compound	space group	case	functional	result
ordered Cd<sub>0.2</sub>Zn<sub>0.8</sub>Se	No. 160	ε<sub>biax</sub> = -1.5% in the (0001) plane	GGA-PBEsol	ε<sub>⊥</sub> (normal to the (0001) plane) 1.071 %
NiCu<sub>3</sub>Al	No. 160	in the unit cell of AgCu<sub>3</sub>Al	GGA-PBE	density of states within about 0.2 eV of the Fermi energy 0.578 states/eV per atom; spin polarisation in the vicinity of the Fermi level -28.52 %; largest single-site spin moment (m<sub>max</sub>) 0.348 Bohr magnetons; direction-averaged Drude plasma frequency 5.582 eV; bare in-plane plasma frequency ω<sub>p</sub>,ab 5.739 eV; Drude plasma energy ħω_p along the c axis 5.255 eV